Computed values

[r2SCAN+D4] alpha-tetrathiafulvalene (C6H4S4), +1.5% (001) biaxial strain, out-of-plane dimension fixed (remark: doubtful): me* = 1.42 m₀
[r2SCAN+D3(BJ)] InAl5SbAs5 (P3m1): me* = 0.19 m₀
[optB88-vdW] C4H4O2 (P-1) (remark: doubtful): me* = 3.88 m₀
[HSE06+D3] C4H8N2O2Se (P-1), ε_[010] = -3%, uniaxial (remark: doubtful: the differences between the cells may be largely numerical noise or rounding): me* = 3.10 m₀
[r2SCAN+D3(BJ)] HfPt2SSe5 (Cm): me* = 0.41 m₀
[r²SCAN] InGaMgO4 (R3m), (0001)-plane biaxial strain: +1.6%: me* = 0.26 m₀
[PBEsol] Li3AcAs2 (P-3m1): me* = 0.25 m₀
[r²SCAN] Sc4Ta3NbO16 (C2): me* = 2.55 m₀
[HLE17] CaHfN2 (Pmmn) (remark: doubtful): me* = 0.42 m₀
[PBEsol] Lu2Zr2S7 (Fd-3m) (remark: doubtful: the gap is so narrow that the bands may be inverted): me* = 0.26 m₀
[r2SCAN+D3(BJ)] AgH4C2N3Se2 (P21/c), with the lattice vectors of AgH4C2N3S2: me* = 1.45 m₀
[MVS] Pb2CdBeS4 (P3m1), with the lattice vectors of Pb2CdBeSe4: me* = 1.08 m₀
[r²SCAN] Ca2ZnO3 (Immm): me* = 0.38 m₀
[GLLB-SC] Mg5Se4Te (I4/m) (remark: doubtful): me* = 0.32 m₀
[r²SCAN] In2MnZnF6 (Fm-3m): me* = 0.43 m₀
[PBEsol] SrCu2SiS4 (P-42c), under 6 GPa pressure (remark: doubtful): me* = 0.30 m₀
[GLLB-SC] SiH8 (I-4m2), under 1 GPa pressure (remark: doubtful): me* = 1.15 m₀
[vdW-DF-cx] CS2 (P42/mnm) (remark: doubtful): me* = 1.61 m₀
[r²SCAN] LiHTe (Pmc21) (remark: doubtful): me* = 0.55 m₀
[WC] Cd2ZnS2Se (P3m1), under 1.5 GPa pressure: me* = 0.09 m₀
[rev-vdW-DF2] H2CdF4 (C2/m): me* = 0.50 m₀
[GLLB-SC] CdHgZn2S4 (I-42m): me* = 0.15 m₀
[mBEEF] Sr2MgH6 (P-3m1), [11-20] axis strained by +2%, remaining dimensions unchanged (remark: doubtful): me* = 0.45 m₀
[r²SCAN] KAsSe3 (Immm): me* = 0.45 m₀
[rev-vdW-DF2] ZrS2Br2 (C2/m) (remark: doubtful): me* = 1.59 m₀
[HSE06] Sr2LuIn3O8 (R-3m): me* = 0.33 m₀
[HSE12] C22F14 (P21/c), (010)-plane biaxial strain: -2%: me* = 2.70 m₀
[r²SCAN] Sn3Si3N8 (Pm): me* = 0.31 m₀
[HSE12s] Cu2ZnTiS4 (I-4): me* = 0.76 m₀
[GLLB-SC] Sn2H2Cl4 (P21/c), under 1.5 GPa pressure: me* = 1.47 m₀
[r²SCAN] Cs4RbKP2 (P-6m2): me* = 0.21 m₀
[BLYP] GeHfO3 (Pm-3m): me* = 0.29 m₀